Calculated properties

r²SCAN run on BPtRh₃ (space group C2/m, no. 12) finished: magnetic moment per atom = 0.45 μ_B/atom
r²SCAN run on NbFeB (space group Pnma) finished: magnetic moment per atom = 0.65 μ_B/atom